Computed values

formula; space group; case; theory; remark; result
gaseous Ti(OMe)4(SMe2); -; name: (dimethyl sulfide)tetramethoxotitanium; ωB97M-V//ωB97X-D3(BJ); -; "S 3p character of the orbital vacated on vertical ionization 64 %; O 2p character of the orbital vacated on vertical ionization 20 %; H 1s character of the orbital vacated on vertical ionization 10 %; r_rms (ionized orbital, vertical ionization) 2.1 Å"
zincblende GaSb; #216; Er substitutional on Ga (ErGa), charge q = 0, off-site relaxation of Er, quasi-interstitial beside the vacant site; DFT-r2SCAN; -; "distance r(Er–Sb) to the 3 nearest Sb atoms adjacent to Er or to its site before relaxation 2.93 Å; Er–Sb stretching force constant for the 3 nearest Sb atoms among the neighbors of Er and of its initial site 4.7 eV/Å²; distance r(Er–Ga) to the 3 nearest Ga atoms adjacent to Er or to its site before relaxation 2.99 Å; Er–Ga stretching force constant for the 3 nearest Ga atoms among the neighbors of Er and of its initial site 2.5 eV/Å²; interatomic distance between Er and the 4th through 6th closest of the antimony atoms adjacent to it or to its unrelaxed position 3.28 Å; longitudinal spring constant between erbium and its 4th through 6th nearest antimony atoms among the neighbors of its relaxed and initial positions 1.2 eV/Å²"
Ta2AlC; #194; Mg diffusing interstitially; DFT-r2SCAN; -; "m_Mg, lowest-energy state 0 μ_B; relaxation volume in the lowest-energy state 15.7 Å^3; shortest Mg–Al interatomic distance in the most stable configuration 2.82 Å; shortest Mg–Ta interatomic distance in the most stable configuration 2.89 Å"
dmbd (2,3-dimethylbutadiene) H-loss step Ru(dmbd)(CO)3* → Ru(CH3C(CH2)C(CH2)CH2)(CO)3* + H* on Ru(10-15) precovered with 5.9 NH per nm²; -; 1.69 nm² cell, dmbd: 2,3-dimethylbutadiene; harmonic transition-state theory on rev-vdW-DF2; "this method missed its lab check on clean surfaces' barriers; the barrier may be far too high, as the path may not begin at the reactant's lowest pose; the layer rearranges into a higher form than its reference, and a lower one may exist; the search may have missed a lower arrangement of the layer; may be too fast, as any rise to the separated fragments isn't counted; further bonds break past the saddle"; log10(reaction probability per collision from the gas) at 300 °C, site blocking by the layer ignored 0.0